a-Al2O3 with OH coverage of 7.2 nm⁻², F atom (bonded to Cl; one of 2 alike) of intact adsorbed ClF3, adsorption density 0.90 nm⁻²; r2SCAN ΔSCF on r2SCAN+rVV10 geometries (remark: not checked against measurements; one small patch, and a learned potential made the glass; the surface is metastable, as it has a lower form; at best metastable, as a reacted form is lower; less sure, as electrons probably drifted into a level that the hole pulls down); ΔBE F 1s vs. gaseous ClF3 reference averaged over 2 F atoms bonded to Cl: -2.78 eV; final-state effect on the F 1s BE shift, referenced to F bonded to Cl in the gas-phase ClF3 molecule (average of 2 such atoms): -1.91 eV
bare Mo(110), F atom (bonded to Ta, and to Mo of the surface; one of 3 alike) of intact adsorbed TaF5, coverage 0.89 per nm²; r2SCAN ΔSCF on r2SCAN+rVV10 geometries (remark: not checked against measurements; partly dissociated, with a bond stretched by over 18%); ΔE_B(F 1s) + Φ(adsorbate-free surface), relative to the average over 5 F bonded to Ta in gaseous TaF5: -3.51 eV; initial-state part of the F 1s shift (relative to F bonded to Ta in gaseous TaF5, a mean over 5 such atoms, after adding the adsorbate-free surface's work function): -0.50 eV; final-state (screening) part of the F 1s shift (relative to F bonded to Ta in gaseous TaF5, a mean over 5 such atoms, after adding the adsorbate-free surface's work function): -3.01 eV